Calculated properties

Compound; Method; Remark; Result
ScPt contact on Ge(110); r2SCAN with HSE06 band edges; this method failed its lab check; "barrier height ΦBn 0.46 eV; barrier height ΦBp 0.20 eV"
TiN(111)/4H-SiC(0001) interface; hybrid DFT (HSE06); "the cell has a built-in field; an idealized interface; the same calculation in r2SCAN failed its lab check on Si and Ge"; "electron Schottky barrier height 1.76 eV; p-type SBH 1.37 eV"
Co contact on CdZnTe₂(110); r2SCAN with HSE06 band edges; "this method failed a lab check: a barrier's change between two contacts on one III–V crystal; this method failed a lab check: a barrier's change between two nitrides or other such compounds on Si or Ge"; "barrier height ΦBn 0.53 eV; barrier height ΦBp 0.95 eV"
MoP(101̄1) on ScF₃(110); r2SCAN+rVV10 with HSE06 band edges; this method failed a lab check: a barrier's change between two metals on one substrate; "barrier height ΦBn 2.31 eV; barrier height ΦBp 6.48 eV"